crystal, case, method, remark, result
H₂* + O* → OH* + H* on Ru(0001) predosed to 11.8 O per nm², surface cell area 1.02 nm², r²SCAN+rVV10//rev-vdW-DF2, "the same calculation in rev-vdW-DF2 missed its lab check on clean surfaces' barriers; a stray imaginary mode, so a lower structure may lie near", activation barrier with respect to the separately adsorbed reactants 0.74 eV
the reaction Si2H6* + Cl* → SiH3SiH2* + HCl* on Mo(110) precovered with 8.9 Cl per nm², 1.12 nm² cell, rev-vdW-DF2, "this method missed its lab check on clean surfaces' barriers; an adsorbed state may be short-lived; the layer rearranges into a higher form than its reference, and a lower one may exist; only an estimate, as no saddle converged", activation barrier with respect to the separately adsorbed reactants 1.61 eV; reverse activation barrier from the separately adsorbed products 1.00 eV